Within LAK on r2SCAN geometries, an O atom (bonded to 1 In, 1 Ga and 1 Zn; 3.65 Å from the defect) at an O vacancy holding one H (charge -1; as H on metal; the missing O was bonded to 2 In, 1 Ga and 1 Zn; nearest metals Zn at 1.6 Å, Ga at 2.2 Å, In at 2.4 Å, Ga at 3.1 Å and In at 3.3 Å) in am-InGaZnO4 (remark: such values missed their lab check; a learned potential made the glass; metals trap two of the electrons, and in HSE06 such forms are almost never as stable as charge +1) is found to have a C_Q(¹⁷O) of 4.77 MHz.